r2SCAN+rVV10 run on Si(100)-(2×1), with one OH and one H on each dimer, and every OH on the same side of the row, band of the N-C stretch of CH3 bonded to N (mixed with the N-C stretch of CH2 bonded to C and N; skeletal bend at Hf bonded to three N and O; the higher in wavenumber of 2 such; 2 modes per cell) at the reacting site after the step O-H* + Hf(NEtMe)4 → O-Hf(NEtMe)3* + HNEtMe, 1.2 nm² cell (remark: not checked against measurements; this method's intensities are noisy on Si and Ge, and weak ones by twofold or more; the product may have lower forms) finished: IR intensity per cell with the field normal to the surface = 41 km/mol
rev-vdW-DF2 run on amorphous SiO2 with 4.1 OH per nm², band of the bend of OH bonded to Hf and Si (one mode per cell) at the reacting site before the step O-H* + O-HfCl3* → (O)2HfCl2* + HCl (earlier: HfCl4 binds at O-H and loses Cl as HCl), 1.5 nm² cell (remark: not checked against measurements; one small patch, and a learned potential made the glass) finished: IR intensity per cell with the field normal to the surface = 74 km/mol